Computed values

[r2SCAN+U+V (U and V by linear response)] orthorhombic FeKF4 (Cmcm), element: Fe: largest atomic magnetic moment from r²SCAN+U+V = 4.02 μB
[r2SCAN] orthorhombic AlGa2N3 (Imm2): formation energy from the elements = -0.96 eV per atom
[phonons alone in r2SCAN, at 300 K] rhombohedral In3Se4 (R-3m): r2SCAN electron mean free path at 300 K, including any spin-orbit correction = 5.1 nm, r2SCAN electron-phonon resistivity at 300 K, SOC-corrected where applicable = 99.30 uOhm cm
[HSE06] ilmenite-type SnZnO3: BTE-calculated κ_latt in the direction of easiest heat flow at 300 K (DFT-HSE06) = 7.25 W/m-K, HSE06 isotope effect P = κ_pure/κ_nat − 1 on the lattice thermal conductivity at 300 K = 1.06 %